Calculated properties

HSE predicts that Bi2SiO5 in Cmc2_1 has a calculated largest gap near EF of 4.022 eV and a calculated gap between the highest occupied and lowest unoccupied levels of 4.022 eV.
r2SCAN+rVV10 gives an Al dopant on a Mn site in MnSrBaO4 in I4mm (substitution level 1/4) a calculated largest gap near EF of 1.134 eV and a calculated gap between the highest occupied and lowest unoccupied levels of 0.000 eV.
DD-PBE0 predicts that a neutral Se vacancy in W2S3Se in Imm2 (24-atom host supercell) has a calculated largest gap near EF of 0.901 eV and a calculated gap between the highest occupied and lowest unoccupied levels of 0.901 eV.
r²SCAN gives a neutral S vacancy (site 4 of 4) in a sheet of MoW2S4Te2 (27-atom host supercell) a calculated largest gap near EF of 0.702 eV and a calculated gap between the highest occupied and lowest unoccupied levels of 0.702 eV.